DFT results

Formula, Case, Method, Remark, Preferred charge state for a Fermi level at the valence band top of amorphous In3GaZn2O8 [e], "Equilibrium defect charge in the n-type limit, E_F = E_C of amorphous In3GaZn2O8 [e]"
N replacing O near the interface of an amorphous HfO2 layer on amorphous In3GaZn2O8, "in the amorphous In3GaZn2O8, 6.4 Å away from interface 1", r²SCAN, one site in one model; shallow levels aren't counted; includes a wider rearrangement of the stack, 3, -1